Relaxed structures from a DFT study of interstitial O at the threading edge (a-type) dislocation in SiC (P63mc)

They can include metastable forms and reference structures, such as a clean host or a free molecule. Learned potentials proposed many of the starting structures, and made any amorphous part.

The defect in the perfect supercell (C240OSi240), relaxed in r2SCAN:
481
Lattice="15.3883 -15.992 0 15.3883 15.992 0 0 0 10.0766" pbc="T T T"
Si 16.913 -13.329 0.004
Si 18.466 -10.66 0.002
Si 20.005 -7.995 0
Si 3.069 -0.011 0.004
Si 6.156 0 0.002
Si 9.234 0 0
Si 12.311 0 -0.001
Si 24.618 0.001 0
Si 4.615 2.665 0.008
Si 7.695 2.665 0.001
Si 10.772 2.665 0
Si 13.85 2.665 -0.001
Si 26.159 2.665 0.001
Si 6.156 5.331 0.001
Si 9.233 5.33 0
Si 12.311 5.33 -0.001
Si 7.695 7.996 0
Si 10.772 7.994 -0.001
Si 13.849 7.995 -0.001
Si 12.31 10.658 0
Si 15.388 10.661 0.001
O 30.289 -0.279 1.069
C 13.861 -13.344 1.879
C 16.932 -13.318 1.896
C 12.31 -10.66 1.883
C 15.391 -10.659 1.884
C 18.471 -10.654 1.889
C 7.694 -7.996 1.886
C 10.772 -7.995 1.886
C 13.85 -7.995 1.886
C 16.928 -7.994 1.887
C 20.007 -7.993 1.888
C 6.156 -5.331 1.886
C 9.234 -5.33 1.886
C 12.311 -5.33 1.887
C 15.389 -5.33 1.887
C 18.466 -5.33 1.888
C 21.544 -5.33 1.888
C 24.622 -5.331 1.887
C 4.62 -2.664 1.884
C 7.696 -2.665 1.887
C 10.773 -2.665 1.887
C 13.85 -2.665 1.887
C 16.927 -2.665 1.887
C 20.005 -2.665 1.887
C 23.082 -2.665 1.887
C 26.162 -2.664 1.885
C 3.088 -0.001 1.896
C 6.164 0.001 1.889
C 9.236 0 1.888
C 12.312 0 1.888
C 15.389 0 1.887
C 18.465 0 1.887
C 21.542 0 1.887
C 24.619 0.001 1.886
C 27.71 0.003 1.9
C 4.619 2.667 1.895
C 7.696 2.666 1.89
C 10.773 2.665 1.889
C 13.85 2.665 1.888
C 16.927 2.665 1.887
C 20.005 2.665 1.887
C 23.083 2.666 1.887
C 26.163 2.666 1.889
C 6.157 5.332 1.89
C 9.234 5.33 1.889
C 12.311 5.33 1.888
C 15.389 5.33 1.888
C 18.466 5.33 1.887
C 21.544 5.33 1.887
C 24.622 5.331 1.886
C 7.695 7.996 1.888
C 10.772 7.995 1.888
C 13.85 7.996 1.888
C 16.928 7.995 1.887
C 20.005 7.996 1.886
C 12.31 10.658 1.887
C 15.391 10.663 1.889
C 18.466 10.66 1.883
C 13.858 13.335 1.9
C 16.919 13.345 1.879
C 0.047 0.027 2.335
Si 13.849 -11.549 2.504
Si 16.935 -11.538 2.518
Si 9.233 -8.885 2.517
Si 12.311 -8.883 2.516
Si 15.388 -8.882 2.517
Si 18.468 -8.879 2.52
Si 21.545 -8.883 2.52
Si 7.695 -6.22 2.517
Si 10.772 -6.219 2.517
Si 13.85 -6.218 2.517
Si 16.927 -6.217 2.518
Si 20.006 -6.217 2.519
Si 23.083 -6.219 2.519
Si 6.158 -3.555 2.516
Si 9.234 -3.554 2.518
Si 12.311 -3.553 2.518
Si 15.389 -3.553 2.518
Si 18.466 -3.553 2.518
Si 21.544 -3.553 2.518
Si 24.622 -3.553 2.517
Si 4.63 -0.888 2.518
Si 7.699 -0.889 2.52
Si 10.774 -0.888 2.519
Si 13.85 -0.888 2.518
Si 16.927 -0.888 2.518
Si 20.004 -0.888 2.518
Si 23.081 -0.888 2.518
Si 26.159 -0.885 2.514
Si 3.081 1.779 2.528
Si 6.159 1.778 2.523
Si 9.235 1.777 2.52
Si 12.312 1.777 2.519
Si 15.389 1.777 2.519
Si 18.466 1.777 2.518
Si 21.544 1.777 2.518
Si 24.622 1.777 2.518
Si 27.702 1.772 2.522
Si 4.619 4.445 2.522
Si 7.696 4.443 2.521
Si 10.773 4.442 2.52
Si 13.85 4.442 2.519
Si 16.927 4.442 2.518
Si 20.005 4.442 2.518
Si 23.083 4.442 2.518
Si 26.16 4.442 2.517
Si 9.233 7.107 2.519
Si 12.311 7.108 2.519
Si 15.389 7.107 2.518
Si 18.466 7.107 2.518
Si 21.544 7.107 2.517
Si 10.771 9.772 2.519
Si 13.851 9.774 2.518
Si 16.927 9.773 2.517
Si 20.006 9.772 2.516
Si 12.313 12.436 2.514
Si 15.386 12.443 2.522
Si 18.466 12.437 2.504
Si 15.404 -14.147 2.62
Si 1.605 -0.909 2.62
Si 29.219 -0.899 2.625
C 13.847 -11.539 4.397
C 16.931 -11.542 4.413
C 9.233 -8.884 4.412
C 12.31 -8.88 4.411
C 15.389 -8.881 4.411
C 18.467 -8.881 4.415
C 21.543 -8.885 4.415
C 7.695 -6.22 4.412
C 10.772 -6.218 4.412
C 13.85 -6.217 4.412
C 16.927 -6.217 4.413
C 20.005 -6.218 4.414
C 23.081 -6.221 4.413
C 6.159 -3.555 4.411
C 9.235 -3.554 4.412
C 12.311 -3.553 4.413
C 15.388 -3.553 4.413
C 18.465 -3.553 4.413
C 21.541 -3.554 4.413
C 24.616 -3.557 4.412
C 4.625 -0.889 4.413
C 7.698 -0.889 4.415
C 10.773 -0.888 4.413
C 13.85 -0.888 4.413
C 16.926 -0.888 4.413
C 20.002 -0.889 4.413
C 23.075 -0.889 4.413
C 26.14 -0.894 4.405
C 3.077 1.776 4.424
C 6.157 1.777 4.417
C 9.234 1.777 4.415
C 12.311 1.777 4.414
C 15.388 1.777 4.413
C 18.465 1.777 4.413
C 21.543 1.777 4.413
C 24.62 1.777 4.413
C 27.7 1.775 4.416
C 4.617 4.443 4.417
C 7.694 4.442 4.415
C 10.772 4.442 4.414
C 13.85 4.442 4.413
C 16.927 4.442 4.413
C 20.005 4.442 4.413
C 23.082 4.442 4.412
C 26.16 4.443 4.412
C 9.232 7.105 4.414
C 12.31 7.106 4.414
C 15.388 7.107 4.413
C 18.467 7.107 4.412
C 21.545 7.106 4.412
C 10.768 9.767 4.413
C 13.849 9.771 4.413
C 16.928 9.771 4.412
C 20.008 9.77 4.411
C 12.296 12.424 4.405
C 15.387 12.44 4.416
C 18.475 12.43 4.397
C 15.392 -14.183 4.485
C 1.569 -0.901 4.484
C 29.186 -0.918 4.501
Si 13.839 -13.302 5.038
Si 12.308 -10.656 5.032
Si 15.387 -10.656 5.032
Si 18.469 -10.657 5.04
Si 7.695 -7.996 5.036
Si 10.771 -7.994 5.035
Si 13.849 -7.994 5.035
Si 16.928 -7.993 5.037
Si 20.006 -7.994 5.038
Si 6.157 -5.332 5.035
Si 9.234 -5.33 5.036
Si 12.311 -5.33 5.036
Si 15.388 -5.329 5.036
Si 18.466 -5.33 5.037
Si 21.543 -5.33 5.037
Si 24.619 -5.333 5.037
Si 4.62 -2.669 5.032
Si 7.696 -2.666 5.037
Si 10.773 -2.665 5.037
Si 13.85 -2.665 5.037
Si 16.927 -2.665 5.037
Si 20.003 -2.665 5.037
Si 23.079 -2.666 5.036
Si 26.153 -2.67 5.033
Si 6.161 0 5.04
Si 9.236 0 5.038
Si 12.312 0 5.037
Si 15.388 0 5.037
Si 18.465 0 5.037
Si 21.54 0 5.037
Si 24.612 -0.001 5.036
Si 27.665 -0.01 5.046
Si 30.762 -0.008 5.046
Si 4.619 2.667 5.043
Si 7.696 2.666 5.04
Si 10.773 2.665 5.038
Si 13.85 2.665 5.037
Si 16.927 2.665 5.037
Si 20.004 2.665 5.037
Si 23.081 2.665 5.037
Si 26.159 2.665 5.037
Si 6.157 5.331 5.04
Si 9.233 5.33 5.038
Si 12.311 5.33 5.038
Si 15.389 5.33 5.037
Si 18.466 5.33 5.037
Si 21.544 5.33 5.036
Si 24.621 5.331 5.036
Si 7.694 7.995 5.038
Si 10.77 7.993 5.038
Si 13.849 7.995 5.037
Si 16.927 7.995 5.036
Si 20.006 7.994 5.035
Si 12.305 10.654 5.036
Si 15.388 10.66 5.037
Si 18.469 10.656 5.032
Si 13.824 13.302 5.046
Si 16.943 13.305 5.038
Si 16.937 -13.31 5.059
Si 3.097 0 5.059
C 13.837 -13.294 6.901
C 16.936 -13.313 6.935
C 12.307 -10.655 6.922
C 15.388 -10.658 6.922
C 18.468 -10.659 6.93
C 7.694 -7.996 6.924
C 10.771 -7.993 6.924
C 13.849 -7.994 6.924
C 16.927 -7.994 6.925
C 20.005 -7.995 6.927
C 6.157 -5.332 6.924
C 9.233 -5.33 6.925
C 12.311 -5.33 6.925
C 15.388 -5.33 6.925
C 18.466 -5.33 6.926
C 21.543 -5.331 6.926
C 24.62 -5.332 6.926
C 4.619 -2.668 6.922
C 7.696 -2.665 6.925
C 10.772 -2.665 6.926
C 13.85 -2.665 6.926
C 16.927 -2.665 6.926
C 20.004 -2.665 6.926
C 23.08 -2.666 6.925
C 26.156 -2.668 6.924
C 3.094 0.001 6.935
C 6.158 0.001 6.93
C 9.235 0 6.927
C 12.311 0 6.926
C 15.388 0 6.926
C 18.464 0 6.926
C 21.539 0 6.925
C 24.612 0 6.926
C 27.66 -0.003 6.91
C 30.769 -0.004 6.932
C 4.619 2.666 6.933
C 7.695 2.665 6.928
C 10.772 2.665 6.927
C 13.85 2.665 6.926
C 16.927 2.665 6.926
C 20.004 2.665 6.925
C 23.08 2.666 6.925
C 26.155 2.667 6.927
C 6.156 5.331 6.928
C 9.233 5.329 6.927
C 12.311 5.329 6.926
C 15.388 5.329 6.926
C 18.466 5.33 6.925
C 21.543 5.33 6.925
C 24.62 5.332 6.925
C 7.694 7.995 6.927
C 10.77 7.992 6.926
C 13.849 7.993 6.926
C 16.928 7.993 6.925
C 20.006 7.993 6.924
C 12.306 10.653 6.926
C 15.388 10.656 6.927
C 18.47 10.655 6.922
C 13.828 13.295 6.91
C 16.949 13.3 6.901
Si 1.56 0.901 7.524
Si 29.181 0.92 7.468
Si 15.388 14.151 7.468
Si 12.301 -12.429 7.557
Si 15.385 -12.433 7.552
Si 18.472 -12.433 7.569
Si 10.769 -9.769 7.554
Si 13.848 -9.77 7.554
Si 16.928 -9.77 7.556
Si 20.007 -9.771 7.559
Si 9.232 -7.106 7.556
Si 12.31 -7.106 7.555
Si 15.388 -7.106 7.556
Si 18.466 -7.106 7.557
Si 21.544 -7.107 7.558
Si 4.618 -4.445 7.554
Si 7.695 -4.442 7.556
Si 10.772 -4.442 7.556
Si 13.85 -4.441 7.556
Si 16.927 -4.442 7.557
Si 20.005 -4.442 7.557
Si 23.082 -4.442 7.557
Si 26.159 -4.445 7.557
Si 3.08 -1.783 7.552
Si 6.157 -1.778 7.556
Si 9.234 -1.777 7.557
Si 12.311 -1.777 7.557
Si 15.388 -1.777 7.557
Si 18.465 -1.777 7.557
Si 21.542 -1.777 7.557
Si 24.619 -1.777 7.556
Si 27.696 -1.779 7.551
Si 4.624 0.891 7.569
Si 7.697 0.889 7.559
Si 10.773 0.888 7.558
Si 13.85 0.888 7.557
Si 16.926 0.888 7.557
Si 20.003 0.888 7.557
Si 23.077 0.888 7.557
Si 26.145 0.891 7.564
Si 6.158 3.555 7.561
Si 9.234 3.553 7.559
Si 12.311 3.553 7.558
Si 15.388 3.553 7.557
Si 18.465 3.553 7.556
Si 21.542 3.553 7.556
Si 24.618 3.555 7.557
Si 7.695 6.219 7.559
Si 10.771 6.217 7.558
Si 13.849 6.217 7.557
Si 16.927 6.217 7.556
Si 20.005 6.217 7.556
Si 23.081 6.219 7.556
Si 9.233 8.883 7.557
Si 12.308 8.879 7.558
Si 15.388 8.88 7.558
Si 18.468 8.88 7.555
Si 21.544 8.883 7.555
Si 13.844 11.535 7.564
Si 16.931 11.537 7.557
C 29.174 0.934 9.302
C 15.396 14.138 9.303
C 15.387 -12.435 9.446
C 10.77 -9.77 9.449
C 13.849 -9.771 9.449
C 4.617 -4.443 9.449
C 3.079 -1.78 9.446
C 27.705 -1.773 9.448
C 1.539 0.889 9.424
C 18.467 8.881 9.449
C 21.544 8.884 9.45
C 12.308 -12.433 9.453
C 18.462 -12.442 9.463
C 16.928 -9.772 9.451
C 20.005 -9.773 9.453
C 9.232 -7.107 9.45
C 12.31 -7.107 9.45
C 15.389 -7.107 9.451
C 18.466 -7.107 9.452
C 21.544 -7.108 9.452
C 7.695 -4.442 9.45
C 10.772 -4.442 9.451
C 13.85 -4.442 9.451
C 16.927 -4.442 9.451
C 20.005 -4.442 9.451
C 23.082 -4.442 9.451
C 26.161 -4.442 9.451
C 6.156 -1.777 9.451
C 9.233 -1.777 9.452
C 12.311 -1.777 9.451
C 15.388 -1.777 9.451
C 18.466 -1.777 9.451
C 21.543 -1.777 9.451
C 24.622 -1.777 9.451
C 4.611 0.887 9.463
C 7.694 0.889 9.453
C 10.772 0.888 9.452
C 13.849 0.888 9.452
C 16.927 0.888 9.451
C 20.003 0.888 9.451
C 23.079 0.889 9.451
C 26.154 0.888 9.459
C 6.154 3.553 9.456
C 9.233 3.553 9.453
C 12.311 3.553 9.452
C 15.388 3.553 9.452
C 18.465 3.553 9.451
C 21.543 3.554 9.451
C 24.62 3.555 9.452
C 7.694 6.219 9.453
C 10.771 6.217 9.452
C 13.85 6.218 9.452
C 16.927 6.218 9.451
C 20.005 6.218 9.451
C 23.082 6.219 9.45
C 9.233 8.884 9.452
C 12.31 8.881 9.452
C 15.389 8.883 9.452
C 13.846 11.545 9.459
C 16.93 11.545 9.453
Si 30.726 -0.029 9.622
Si 13.852 -13.335 10.052
Si 12.308 -10.659 10.072
Si 15.388 -10.658 10.073
Si 7.694 -7.996 10.074
Si 10.771 -7.995 10.074
Si 13.849 -7.995 10.073
Si 16.928 -7.995 10.075
Si 6.156 -5.331 10.073
Si 9.233 -5.33 10.074
Si 12.311 -5.33 10.074
Si 15.389 -5.33 10.075
Si 18.466 -5.33 10.075
Si 21.544 -5.33 10.075
Si 24.622 -5.33 10.075
Si 4.619 -2.667 10.072
Si 7.695 -2.665 10.075
Si 10.773 -2.665 10.075
Si 13.85 -2.665 10.075
Si 16.927 -2.665 10.075
Si 20.005 -2.665 10.075
Si 23.083 -2.665 10.075
Si 26.164 -2.663 10.074
Si 15.388 0 10.075
Si 18.465 0 10.075
Si 21.542 0 10.075
Si 27.71 0.005 10.067
Si 16.927 2.665 10.075
Si 20.004 2.665 10.075
Si 23.081 2.665 10.075
Si 15.388 5.33 10.075
Si 18.466 5.33 10.075
Si 21.543 5.33 10.074
Si 24.62 5.331 10.074
Si 16.927 7.995 10.075
Si 20.005 7.994 10.074
Si 18.467 10.658 10.073
Si 13.86 13.334 10.067
Si 16.921 13.333 10.052

The defect in the perfect supercell (C240OSi240), relaxed in r2SCAN:
481
Lattice="15.3883 -15.992 0 15.3883 15.992 0 0 0 10.0766" pbc="T T T"
Si 13.819 -13.311 0.015
Si 12.296 -10.651 0.007
Si 18.459 -10.664 0.006
Si 15.368 -10.634 0.014
Si 10.768 -7.992 -0.001
Si 13.842 -7.983 0.004
Si 16.926 -7.993 0.004
Si 20.003 -8 0.002
Si 15.39 -5.328 0
Si 18.467 -5.332 0.001
Si 21.542 -5.334 0.001
Si 24.619 -5.333 0.001
Si 20.004 -2.667 0.001
Si 23.078 -2.668 0.002
Si 26.154 -2.667 0.005
Si 18.464 0 -0.001
Si 21.535 -0.001 0.002
Si 24.602 -0.001 0.006
Si 27.663 0.002 0.015
Si 20 2.666 -0.001
Si 23.071 2.666 0.003
Si 26.141 2.669 0.008
Si 24.613 5.332 0.002
Si 7.693 7.992 -0.001
Si 12.311 10.664 0.001
Si 13.846 13.333 0.006
Si 16.874 -13.269 0.071
Si 30.699 0.015 0.071
C 3.067 0.006 1.845
C 13.834 -13.32 1.903
C 16.909 -13.296 1.938
C 12.303 -10.656 1.895
C 18.461 -10.661 1.895
C 15.379 -10.649 1.903
C 7.696 -7.999 1.884
C 10.771 -7.995 1.888
C 13.846 -7.989 1.892
C 16.927 -7.994 1.893
C 20.004 -7.998 1.891
C 6.162 -5.337 1.876
C 9.239 -5.333 1.88
C 12.314 -5.328 1.885
C 15.391 -5.329 1.888
C 18.467 -5.332 1.889
C 21.543 -5.333 1.89
C 24.619 -5.333 1.89
C 4.625 -2.673 1.862
C 7.706 -2.67 1.869
C 10.78 -2.665 1.879
C 13.855 -2.664 1.884
C 16.93 -2.665 1.887
C 20.004 -2.667 1.889
C 23.079 -2.668 1.891
C 26.155 -2.667 1.894
C 6.168 -0.002 1.862
C 9.245 -0.001 1.875
C 12.319 0.001 1.882
C 15.392 0.001 1.885
C 18.465 0 1.888
C 21.538 -0.001 1.89
C 24.609 -0.001 1.894
C 27.681 0 1.904
C 30.739 -0.001 1.939
C 4.612 2.658 1.879
C 7.696 2.663 1.879
C 10.775 2.666 1.882
C 13.852 2.667 1.884
C 16.927 2.667 1.886
C 20.001 2.666 1.888
C 23.075 2.665 1.891
C 26.149 2.667 1.896
C 6.153 5.326 1.887
C 9.233 5.329 1.885
C 12.312 5.333 1.885
C 15.389 5.334 1.886
C 18.465 5.333 1.886
C 21.541 5.331 1.887
C 24.617 5.33 1.89
C 7.693 7.993 1.888
C 10.772 7.996 1.888
C 13.85 8 1.887
C 16.928 7.999 1.885
C 20.005 7.996 1.883
C 12.31 10.663 1.89
C 15.39 10.667 1.886
C 18.469 10.664 1.88
C 13.844 13.33 1.896
C 16.931 13.335 1.879
Si 15.37 -14.206 2.543
Si 13.84 -11.542 2.531
Si 16.919 -11.53 2.549
Si 9.233 -8.885 2.518
Si 12.308 -8.88 2.523
Si 15.384 -8.874 2.526
Si 18.465 -8.885 2.524
Si 21.543 -8.889 2.519
Si 7.701 -6.223 2.511
Si 10.776 -6.218 2.515
Si 13.851 -6.214 2.52
Si 16.929 -6.218 2.521
Si 20.005 -6.222 2.521
Si 23.081 -6.223 2.52
Si 6.168 -3.559 2.497
Si 9.243 -3.556 2.507
Si 12.317 -3.552 2.514
Si 15.392 -3.553 2.518
Si 18.467 -3.555 2.52
Si 21.541 -3.557 2.521
Si 24.617 -3.557 2.523
Si 1.532 -0.879 2.51
Si 4.624 -0.892 2.468
Si 7.708 -0.894 2.497
Si 10.782 -0.889 2.509
Si 13.856 -0.888 2.515
Si 16.929 -0.889 2.518
Si 20.001 -0.89 2.52
Si 23.073 -0.891 2.523
Si 26.145 -0.89 2.528
Si 29.215 -0.892 2.549
Si 3.066 1.778 2.51
Si 6.156 1.771 2.505
Si 9.237 1.775 2.51
Si 12.314 1.778 2.514
Si 15.39 1.778 2.517
Si 18.464 1.777 2.518
Si 21.538 1.776 2.521
Si 24.611 1.776 2.525
Si 27.685 1.778 2.531
Si 4.613 4.436 2.517
Si 7.694 4.439 2.514
Si 10.773 4.442 2.515
Si 13.851 4.444 2.516
Si 16.926 4.444 2.517
Si 20.002 4.443 2.518
Si 23.078 4.442 2.521
Si 26.153 4.444 2.525
Si 9.233 7.106 2.518
Si 12.312 7.11 2.517
Si 15.389 7.111 2.517
Si 18.466 7.11 2.516
Si 21.543 7.108 2.516
Si 10.772 9.773 2.52
Si 13.851 9.777 2.518
Si 16.93 9.777 2.514
Si 20.009 9.774 2.511
Si 12.308 12.438 2.525
Si 15.39 12.445 2.517
Si 18.471 12.443 2.505
C 15.368 -14.204 4.432
C 13.841 -11.543 4.426
C 16.919 -11.541 4.437
C 9.236 -8.888 4.412
C 12.311 -8.882 4.417
C 15.386 -8.876 4.419
C 18.465 -8.888 4.42
C 21.543 -8.89 4.414
C 7.707 -6.229 4.404
C 10.78 -6.222 4.409
C 13.853 -6.216 4.413
C 16.93 -6.22 4.416
C 20.005 -6.223 4.416
C 23.082 -6.223 4.415
C 6.183 -3.572 4.388
C 9.252 -3.561 4.4
C 12.322 -3.555 4.407
C 15.394 -3.554 4.412
C 18.468 -3.556 4.414
C 21.542 -3.558 4.416
C 24.618 -3.556 4.417
C 1.536 -0.876 4.418
C 4.663 -0.914 4.358
C 7.726 -0.901 4.388
C 10.79 -0.892 4.402
C 13.859 -0.889 4.409
C 16.93 -0.89 4.412
C 20.002 -0.891 4.414
C 23.074 -0.892 4.417
C 26.146 -0.891 4.42
C 29.223 -0.886 4.437
C 3.067 1.773 4.417
C 6.16 1.769 4.402
C 9.24 1.774 4.405
C 12.316 1.777 4.409
C 15.39 1.777 4.411
C 18.464 1.777 4.413
C 21.538 1.775 4.415
C 24.612 1.776 4.419
C 27.686 1.778 4.426
C 4.613 4.434 4.413
C 7.695 4.439 4.409
C 10.774 4.443 4.41
C 13.851 4.444 4.411
C 16.927 4.444 4.412
C 20.002 4.442 4.413
C 23.079 4.441 4.415
C 26.155 4.442 4.42
C 9.234 7.107 4.413
C 12.312 7.11 4.412
C 15.389 7.111 4.411
C 18.466 7.109 4.41
C 21.545 7.106 4.411
C 10.773 9.774 4.415
C 13.852 9.778 4.413
C 16.93 9.777 4.409
C 20.011 9.772 4.406
C 12.31 12.441 4.421
C 15.392 12.447 4.413
C 18.475 12.441 4.402
Si 15.375 -15.976 5.05
Si 16.906 -13.325 5.049
Si 12.303 -10.656 5.045
Si 18.465 -10.666 5.049
Si 15.378 -10.648 5.047
Si 7.699 -8.002 5.034
Si 10.773 -7.995 5.037
Si 13.847 -7.989 5.04
Si 16.928 -7.995 5.042
Si 20.005 -8.001 5.04
Si 6.172 -5.344 5.025
Si 9.244 -5.336 5.029
Si 12.316 -5.329 5.034
Si 15.392 -5.33 5.038
Si 18.468 -5.332 5.039
Si 21.543 -5.334 5.039
Si 24.62 -5.333 5.04
Si 4.651 -2.69 5.007
Si 7.717 -2.676 5.019
Si 10.786 -2.668 5.028
Si 13.858 -2.665 5.034
Si 16.931 -2.666 5.037
Si 20.004 -2.668 5.039
Si 23.079 -2.668 5.041
Si 26.156 -2.667 5.043
Si 3.128 -0.029 4.957
Si 6.196 -0.015 5.006
Si 9.256 -0.005 5.024
Si 12.323 0 5.031
Si 15.394 0 5.035
Si 18.465 0 5.037
Si 21.537 -0.001 5.04
Si 24.609 -0.002 5.043
Si 27.679 0 5.048
Si 4.615 2.654 5.032
Si 7.699 2.661 5.029
Si 10.777 2.665 5.032
Si 13.852 2.667 5.034
Si 16.927 2.667 5.036
Si 20.001 2.666 5.038
Si 23.074 2.665 5.041
Si 26.147 2.667 5.046
Si 6.154 5.324 5.035
Si 9.234 5.329 5.034
Si 12.312 5.333 5.035
Si 15.389 5.333 5.035
Si 18.464 5.332 5.035
Si 21.541 5.33 5.037
Si 24.617 5.33 5.04
Si 7.694 7.992 5.038
Si 10.773 7.996 5.037
Si 13.851 8 5.036
Si 16.928 7.999 5.034
Si 20.007 7.996 5.033
Si 12.312 10.663 5.04
Si 15.392 10.668 5.035
Si 18.472 10.662 5.03
Si 13.85 13.33 5.049
Si 16.935 13.335 5.032
Si 13.83 -13.317 5.054
C 3.458 -0.219 6.769
C 13.813 -13.308 6.945
C 16.85 -13.259 6.94
C 12.298 -10.651 6.934
C 18.462 -10.677 6.938
C 15.362 -10.619 6.933
C 10.773 -7.995 6.926
C 13.843 -7.981 6.928
C 16.928 -7.995 6.931
C 20.004 -8.003 6.929
C 6.188 -5.37 6.913
C 9.249 -5.34 6.918
C 12.317 -5.328 6.923
C 15.393 -5.33 6.926
C 18.468 -5.333 6.928
C 21.543 -5.335 6.928
C 24.62 -5.333 6.928
C 4.711 -2.766 6.892
C 7.735 -2.686 6.908
C 10.793 -2.669 6.917
C 13.861 -2.666 6.922
C 16.932 -2.666 6.925
C 20.005 -2.668 6.927
C 23.078 -2.669 6.929
C 26.155 -2.667 6.932
C 6.292 -0.029 6.891
C 9.287 -0.006 6.912
C 12.334 0 6.919
C 15.397 0 6.923
C 18.466 -0.001 6.926
C 21.534 -0.002 6.928
C 24.599 -0.002 6.931
C 27.646 0 6.934
C 30.678 0.032 6.94
C 4.61 2.638 6.92
C 7.704 2.662 6.918
C 10.78 2.667 6.921
C 13.854 2.668 6.923
C 16.927 2.667 6.924
C 20 2.665 6.926
C 23.072 2.665 6.929
C 26.14 2.667 6.934
C 6.153 5.322 6.924
C 9.235 5.331 6.923
C 12.313 5.334 6.923
C 15.388 5.334 6.924
C 18.463 5.331 6.924
C 21.54 5.329 6.926
C 24.616 5.328 6.928
C 7.693 7.992 6.926
C 10.773 7.998 6.926
C 13.851 8.001 6.925
C 16.927 7.998 6.923
C 20.006 7.992 6.922
C 23.091 7.982 6.922
C 12.313 10.666 6.929
C 15.393 10.67 6.924
C 18.474 10.657 6.919
C 13.858 13.338 6.938
C 16.947 13.347 6.921
Si 4.659 -4.497 7.543
Si 7.714 -4.459 7.545
Si 3.198 -1.906 7.511
Si 6.207 -1.805 7.535
Si 9.261 -1.782 7.544
Si 4.79 0.85 7.511
Si 7.766 0.881 7.542
Si 10.802 0.889 7.549
Si 18.446 -12.462 7.577
Si 12.28 -12.424 7.569
Si 15.33 -12.367 7.572
Si 10.762 -9.768 7.561
Si 16.923 -9.77 7.565
Si 20.001 -9.782 7.561
Si 13.829 -9.747 7.566
Si 9.236 -7.112 7.553
Si 12.307 -7.099 7.558
Si 15.388 -7.104 7.56
Si 18.467 -7.109 7.56
Si 21.543 -7.113 7.559
Si 10.782 -4.443 7.551
Si 13.855 -4.441 7.555
Si 16.931 -4.442 7.558
Si 20.006 -4.445 7.559
Si 23.081 -4.446 7.56
Si 26.159 -4.444 7.561
Si 12.325 -1.777 7.551
Si 15.396 -1.776 7.555
Si 18.468 -1.777 7.558
Si 21.54 -1.779 7.56
Si 24.614 -1.779 7.562
Si 27.691 -1.777 7.566
Si 13.862 0.89 7.553
Si 16.93 0.89 7.556
Si 20 0.889 7.558
Si 23.067 0.888 7.561
Si 26.123 0.891 7.567
Si 29.145 0.9 7.573
Si 6.155 3.544 7.552
Si 9.239 3.555 7.551
Si 12.316 3.557 7.553
Si 15.39 3.557 7.555
Si 18.463 3.555 7.556
Si 21.536 3.554 7.558
Si 24.606 3.555 7.562
Si 7.693 6.214 7.556
Si 10.773 6.221 7.555
Si 13.851 6.223 7.555
Si 16.926 6.222 7.555
Si 20.002 6.218 7.555
Si 23.081 6.213 7.557
Si 9.232 8.882 7.558
Si 12.312 8.888 7.558
Si 15.391 8.89 7.555
Si 18.467 8.882 7.552
Si 21.557 8.863 7.551
Si 13.853 11.558 7.561
Si 16.934 11.557 7.552
Si 15.397 14.244 7.577
O 2.546 0.308 7.699
Si 1.172 1.099 7.737
C 9.232 -7.108 9.448
C 4.626 -4.452 9.437
C 7.702 -4.447 9.44
C 10.776 -4.441 9.445
C 13.853 -4.441 9.45
C 3.093 -1.781 9.408
C 6.17 -1.784 9.43
C 9.245 -1.778 9.439
C 12.319 -1.775 9.446
C 15.393 -1.775 9.45
C 4.629 0.878 9.408
C 7.71 0.886 9.436
C 10.785 0.89 9.444
C 13.857 0.891 9.448
C 6.152 3.548 9.446
C 9.236 3.554 9.446
C 12.314 3.557 9.448
C 15.39 3.557 9.449
C 10.772 6.22 9.45
C 13.85 6.223 9.45
C 16.926 6.222 9.449
C 20.002 6.219 9.449
C 15.389 8.89 9.45
C 18.466 8.886 9.447
C 21.546 8.878 9.445
C 16.929 11.557 9.446
C 12.285 -12.426 9.463
C 15.348 -12.398 9.47
C 18.443 -12.449 9.469
C 10.761 -9.768 9.455
C 13.831 -9.754 9.46
C 16.92 -9.77 9.46
C 20 -9.779 9.456
C 12.306 -7.1 9.452
C 15.387 -7.105 9.455
C 18.466 -7.109 9.455
C 21.542 -7.111 9.454
C 16.93 -4.442 9.452
C 20.005 -4.444 9.454
C 23.08 -4.445 9.454
C 26.158 -4.443 9.455
C 18.467 -1.777 9.452
C 21.541 -1.778 9.454
C 24.615 -1.777 9.457
C 27.69 -1.773 9.461
C 16.929 0.891 9.45
C 20 0.889 9.453
C 23.069 0.889 9.456
C 26.132 0.892 9.462
C 29.18 0.901 9.47
C 18.463 3.556 9.451
C 21.536 3.555 9.453
C 24.607 3.556 9.457
C 7.692 6.215 9.451
C 23.078 6.218 9.451
C 9.231 8.883 9.453
C 12.311 8.888 9.452
C 13.85 11.556 9.456
C 15.384 14.239 9.47
C 1.372 0.983 9.599
Si 3.021 0.033 9.977
Si 7.694 -7.998 10.073
Si 6.162 -5.337 10.065
Si 9.238 -5.332 10.068
Si 12.312 -5.326 10.073
Si 4.626 -2.667 10.054
Si 7.706 -2.67 10.058
Si 10.78 -2.664 10.067
Si 13.855 -2.664 10.072
Si 16.93 -2.665 10.075
Si 6.164 -0.005 10.054
Si 9.246 -0.001 10.065
Si 12.32 0.002 10.07
Si 15.392 0.002 10.073
Si 4.61 2.65 10.061
Si 7.697 2.661 10.066
Si 10.776 2.666 10.07
Si 13.852 2.668 10.072
Si 16.927 2.667 10.074
Si 6.153 5.324 10.074
Si 9.234 5.329 10.073
Si 12.312 5.333 10.073
Si 15.388 5.334 10.073
Si 18.464 5.333 10.074
Si 21.539 5.331 10.075
Si 10.772 7.997 10.075
Si 13.851 8 10.074
Si 16.928 7.999 10.072
Si 20.005 7.996 10.071
Si 15.391 10.668 10.074
Si 18.47 10.664 10.067
Si 16.936 13.341 10.061
